{"compound": "mono-H-terminated Si(100)-(2×1) (one H bonded to each dimer atom)", "system": "etch step (*Si)2(*SiH)SiH + HF(g) + H2O(g) → (*Si)2(*SiH)SiF + H2(g) + H2O(g) (HF replacing H, with H2O as the proton's relay), 1.18 nm² slab cell", "method": "r2SCAN+rVV10", "length of the new Si-F bond in the product [Å]": 1.61}
{"compound": "AlRe₂", "space_group": "No. 139", "system": "migration of a lattice Re atom into a neighboring V_Re site, jump distance 3.24 Å, fractional displacement (0, 0, 0.34)", "method": "PBEsol + a wind-force scattering model", "remark": "the same calculation in r2SCAN missed its lab check; its sign is often wrong in transition metals", "electron-wind coefficient K, the wind's effective charge times the resistivity (negative if pushed along the electron flow) (current along the jump) [μΩ cm]": -733}
{"compound": "H₃O⁺-assisted cleavage of the Si–N bond of Si(NH₂)₃-NH₂ (a Si3N4 model cluster) by H₃PO₄ in water", "system": "reactants plus 3 explicit H2O, preformed etchant complex conc. 1 M, associative mechanism", "method": "ωB97M-V/C-PCM//B3LYP-D4", "remark": "this method missed its lab check", "Gibbs energy of the reactant complex relative to the separated reactants (25 °C) [kJ/mol]": -55.0, "Gibbs energy of the first transition state relative to the separated reactants (Si-O forms, 25 °C) [kJ/mol]": -40.0, "Gibbs energy of the first intermediate relative to the separated reactants (adduct, 25 °C) [kJ/mol]": -57.6, "Gibbs energy of the second intermediate relative to the separated reactants (adduct, 25 °C) [kJ/mol]": -47.0, "Gibbs energy of the second transition state relative to the separated reactants (4 H transfers, 25 °C) [kJ/mol]": -34.9, "Gibbs energy of the third intermediate relative to the separated reactants (adduct, 25 °C) [kJ/mol]": -128.5}
{"compound": "SiCl₃OCH(CH₂N(CH₃)₂)(CH₃)(ad) → dmap(ad) + SiCl₃(ad) on the Ni/Si termination of NiSi(111)", "system": "dmap: 1-dimethylamino-2-propoxide", "method": "rev-vdW-DF2", "remark": "this method missed its lab check; it probably has a faster way to split; only an estimate, as no saddle converged", "activation barrier from the adsorbed reactant [eV]": 1.10, "energy of the transition state relative to the gas-phase reactant [eV]": -0.39}
{"compound": "amorphous GaZnO_x (Ga/Zn = 1/2)", "system": "Ga atom (bonded to 4 O at 1.81 to 1.93 Å), quenched structure 1, no defects", "method": "LAK on r2SCAN geometries", "remark": "such values missed their lab check; a learned potential made the glass", "quadrupole coupling C_Q of ⁷¹Ga [MHz]": 21.8}
{"compound": "corundum (Al₂O₃)", "system": "point defect Ag_Al, charge state -2, off-center Ag, free-carrier scattering neglected, defect concentration 1×10²⁰ cm⁻³, directionally averaged", "method": "PBEsol (partly with r2SCAN force constants) + T-matrix and Boltzmann transport", "remark": "the same calculation in r2SCAN missed its lab check on dopants that give free carriers; may not be converged in the phonon mesh", "lattice thermal conductivity at 300 K (with only the defect's mass change) [W/(m K)]": 28.7}
{"compound": "wet-etch step in which aqueous HF₂⁻ breaks the Si-Sn bond of the SiGeSn cluster model SiH₂(OH)-SnH₃", "system": "microsolvated by 3 additional H2O, c(etchant) = 1 mol/L, direct path without an adduct", "method": "PBE0-D3(BJ)/SMD//B3LYP-D4", "remark": "this method missed its lab check", "Gibbs energy barrier at 25 °C (largest rise from the reactants or any minimum reached first) [kJ/mol]": 56.7, "log10 of the Eyring rate per bond in s⁻¹ (25 °C, 1 mol/L of etchant)": 2.9}
{"compound": "amorphous SiO2 with 4.1 OH per nm², carrying the product of Ru(chd)(CO)3 → Ru(chd)(CO)2* + CO", "system": "H2 adsorbed, in-plane cell area 1.45 nm²", "method": "r2SCAN+rVV10", "remark": "one patch of a glass that a learned potential made; the precursor's own reaction is doubtful; the slab has a lower form", "change in the cell's dipole moment on adsorption (positive if its positive end points outward) [e Å]": 0.01, "zero-point correction to the adsorption energy [eV]": 0.04, "harmonic entropy of adsorption (250 °C, 1 bar) [J/(mol K)]": -57}
{"compound": "bare Ru(0001) surface", "system": "surface Ru atom (bonded to 9 Ru, and to 2 C of the adsorbate; level with the adsorbate-free surface's top heavy atom; one of 2 alike) beside the adsorbed product of the step RuCp2 → C10H9Ru* + H* (RuCp2 dissociates at a C-H bond of a ring), areal coverage of 0.99 per square nanometer", "method": "r2SCAN+rVV10", "remark": "the product may have lower forms", "shortest bond length Ru-Ru [Å]": 2.59, "longest bond length Ru-Ru [Å]": 2.74, "shortest bond length Ru-C (to the adsorbate) [Å]": 2.38, "longest bond length Ru-C (to the adsorbate) [Å]": 2.39}
{"compound": "non-crystalline In–Ga–Zn oxide with [In]:[Ga]:[Zn] = 1:1:4", "system": "O atom (bonded to 2 In and 1 Zn; 3.99 Å from the defect) at an O vacancy (charge +2; the missing O was bonded to 1 In and 3 Zn; nearest metals In at 2.0 Å, Zn at 2.4 Å, Zn at 2.4 Å, Zn at 2.5 Å and Zn at 3.1 Å)", "method": "HSE06 on r2SCAN geometries", "remark": "such values missed their lab check; a learned potential made the glass", "quadrupole coupling C_Q of ¹⁷O [MHz]": 4.81}
{"compound": "(01-12) surface of α-AlF₃ at its pentacoordinate site", "system": "ligand transfer F* + SiCl4 → Cl* + SiFCl3, which hands Cl to a top Al atom (originally bonded to 5 F), 1.92 nm² slab cell", "method": "r2SCAN+rVV10", "remark": "the ligand ends on another atom", "zero-point correction to the reaction energy (from the separated reactants to the separated products) [eV]": 0.00}
{"compound": "borophosphosilicate glass with a 3:2:14 molar ratio of boron to phosphorus to silicon (model composition Si₂₈B₆P₄O₇₅)", "system": "reaction P=O + H2O → P(OH)-OH of one molecule with one P=O bond, at one 1.45 Å bond picked as typical, with the attacked P bonded to O at 1.45, O at 1.57, O at 1.57 and O at 1.58 Å, and the double bond's O to P at 1.45 Å, the 2nd of 2 such", "method": "PBE0-D3(BJ) on r2SCAN+rVV10 geometries", "remark": "the glass is a bond-switching model", "calculated gap of the cell at Γ (before the molecule comes) [eV]": 7.78, "calculated gap of the cell at Γ (with the molecule beside it, before it reacts) [eV]": 7.89, "calculated gap of the cell at Γ (at the transition state) [eV]": 7.19, "calculated gap of the cell at Γ (in the product) [eV]": 7.81}
{"compound": "gas-phase abstraction Ru(cymene)(tmm) + H → Ru(cyclo[C(CH(CH2)(CH3))CHCHC(CH3)CHCH])(tmm) + H2", "system": "cymene: p-cymene, tmm: trimethylenemethane", "method": "PBE0-D3(BJ)//ωB97X-D3(BJ)", "remark": "the same calculation in ωB97M-V missed its lab check on activation energies", "activation enthalpy at 298 K (from separated reactants, doublet path) [kJ/mol]": 25.6}
{"compound": "gas-phase reaction LaCp3(NMe3) → LaCp3 + NMe3", "method": "a collision-limit estimate on r2SCAN-D4//PBE0-D3(BJ)", "remark": "not checked against measurements", "log10 of an upper bound on the high-pressure rate constant in s⁻¹ (200 °C)": 10.9, "log10 of an upper bound on the high-pressure rate constant in s⁻¹ (300 °C)": 12.3}
{"compound": "fcc Cu(111) / bcc Mo(001) junction", "system": "written bottom/top, 9:5 surface unit cells matched, mismatch strain up to 1.1%, each crystal twisted by 16° from the previous one (close-packed rows)", "method": "r²SCAN", "remark": "this method missed its lab check; an idealized interface; it has moments that may be an artifact", "work of adhesion (between the lower Cu and the upper Mo) [J/m²]": 3.32}
{"compound": "gas-phase dissociative electron attachment e⁻ + Mo(iPrCp) → Mo⁻ + iPrCp", "method": "r2SCAN-D4//ωB97X-D3(BJ)", "remark": "not checked against measurements", "thermochemical threshold energy at 0 K [eV]": 1.70}